Sn at the [1-210](10-11) STGB in hcp Ru (tilt axis [1-210], boundary plane (10-11)), one solute per 0.66 nm² of boundary area; r²SCAN (remark: not checked against measurements); free-surface segregation energy from a substitutional site in bulk Ru (negative if bound) (solute left where the cleavage finds it) -2.27 eV